Computed values

* Li4RaSb2 (R-3m): HSEsol CBM effective mass 0.33 mₑ
* Mo2V (I4/mmm): r2SCAN electronic density of states near the Fermi level (within about 0.2 eV) 0.484 states/eV per atom, Fermi velocity averaged over the Fermi surface 7.106 10⁵ m/s, Hill-averaged shear modulus GH 102.2 GPa, VRH Young's modulus 269.8 GPa, stiffness matrix element C11 449.6 GPa, stiffness matrix element C12 144.8 GPa
* MoZrCN (P31m): HSE06 (remark: doubtful: it includes the strain energy of another functional's geometry) heat of formation -0.52 eV per atom
* tetragonal YSi2, +1.5% biaxial strain in the (001) plane: r2SCAN a 4.037 angstrom, cell parameter along the c axis 14.21 angstrom, theoretical density 4.162 g/cc, average nearest-neighbour interatomic distance 2.591 angstrom, minimum first-shell distance around Y 3.089 angstrom, maximum first-shell bond length around yttrium 3.113 angstrom [experiment: unstrained YSi2 (alpha-ThSi2 type, I41/amd): a = 4.04, c = 13.42 Å; unstrained YSi2 (tetragonal, I41/amd): density = 4.39 g/cm³ (theoretical density)]
* HgMg3Se4 (P-43m): PBEsol CBM effective mass 0.13 mₑ
* Ta4V4AlSn3 (P2/m): r2SCAN+D3(BJ) electronic density of states near the Fermi level (within about 0.4 eV) 0.735 states/eV per atom, energy relative to the composition-weighted average of TaVSn and TaVAl in their Imma forms -6.175 meV/atom
* HfCl2Br2 (P2/c): r2SCAN+rVV10 volume per atom 29.7 Å^3/atom
* LaHTeSe (Pm): rev-vdW-DF2 heat of formation -1.04 eV per atom
* CsSrCO3F (P-6m2): SevenNet-l3i5 (machine-learned potential) lowest q = 0 optical phonon frequency ν_opt (minus sign if imaginary) 82.23 cm^-1
* GaIn5Te4 (C2/m): LDA electronic density of states near the Fermi level (within about 0.4 eV) 0.325 states/eV per atom, energy relative to the composition-weighted average of In3Te2 and Ga3Te2 in their R-3m forms 4.111 meV/atom
* SnZrHfS6 (P312): r2SCAN reciprocal of the direction-averaged inverse hole effective mass 0.868 mₑ
* Ti3NbAl2N2 (P3m1): HISS+SOC electronic density of states near the Fermi level (within about 0.2 eV) 0.322 states/eV per atom